When the K₃As₄OBr₂Cl₄F₇ (010) surface in P1 is calculated with DFT-r2SCAN, the surface energy γ is 0.08 J/m².
When the Ta₂C (0001) surface in R-3m is calculated with r2SCAN+D4, the surface energy γ is 2.67 J/m².
When the ZrLa₂Se₅ (001) surface in Pnma is calculated with r2SCAN+rVV10, the surface energy γ is 0.65 J/m².
We ran DFT-PBEsol on the Ti₄AlBe₃N₇ (01-12) surface in P3m1 and found that its surface energy γ is 2.05 J/m².
When the PtSrH₃ (22-1) surface in C2/c is calculated with r2SCAN+rVV10, the surface energy γ is 0.59 J/m².
We ran DFT-r2SCAN on the (10-10) surface of TaMo2 in P-3m1 and found that its surface energy γ is 3.18 J/m².
When the UBiBaKO₇ (120) surface in Ama2 is calculated with DFT-r2SCAN (remark: may be polar), the surface energy γ is 0.90 J/m².
When the SnBi₂S₄ (100) surface in Pnma is calculated with DFT-r2SCAN, the surface energy γ is 0.17 J/m².
When the MgSi₂P₂Cl₂ (11-20) surface in R3m is calculated with r2SCAN+rVV10, the surface energy γ is 1.10 J/m².
When the MoBeO₄ (10-12) surface in P3₁21 is calculated with DFT-r2SCAN, the surface energy γ is 0.50 J/m².
When the AlOF (11-20) surface in R3m is calculated with r2SCAN+rVV10, the surface energy γ is 0.62 J/m².
We ran DFT-r2SCAN on the CrPbO₄ (101) surface in I4₁/a (ISPIN = 1) and found that its surface energy γ is 0.31 J/m².